Compound & System & Functional & Remark & Smallest-magnitude principal value of the ²⁹Si hyperfine tensor [MHz] & ²⁹Si A-tensor principal component of second-largest magnitude [MHz] & ²⁹Si A-tensor eigenvalue of greatest magnitude [MHz] \\
\hline
β-carborundum & Si-site Mg (Mg_Si), 3C polytype, charge +1, spin 3/2, about Td symmetry, nucleus: Si with 4 C at 1.88 to 1.89 Å, 3.58 Å from the atom with the most spin, mean of 6 alike & HSE06 & the isotropic part lacks core polarization & 0.40 & 0.67 & 0.79 \\